Computed values

Crystal  Symmetry  System  Method  Remark  Result
tetragonal Ir3 Rh1(100) surface  I4/mmm  t_film = 7.6 Å  GGA-PBEsol  -  density of electronic states g(E) within roughly 0.2 eV on either side of the Fermi level 1.575 states/eV per atom
trigonal Mg1 Se2 Zn1(11-20) surface  P3m1  t_film = 6.1 Å  GGA-PBEsol  -  IP 5.97 eV
orthorhombic Tl1 Zn3  Immm  -  GGA-PBEsol  doubtful: the cell and its end members may not have kept one structure  ΔE_mix vs. P63/mmc Tl and P63/mmc Zn 228.2 meV/atom
rhombohedral Bi1 Ge1 Sb1 Te4  R3m  two-dimensional structure, number of layers: 1  LDA  doubtful  electron affinity χ 4.99 eV